Calculated properties

PBE gives monoclinic Ga<sub>3</sub>AlP<sub>3</sub>As [Cm] (under biaxial strain of +1.6% in the (001) plane) a computed electronic band gap of 1.27 eV.

PET-MAD-S 1.6 (machine-learned potential) predicts that orthorhombic TaNbN<sub>2</sub> [Imm2] has a lowest optical-branch frequency at the BZ center (negative for an imaginary mode) of 187.9 cm-1.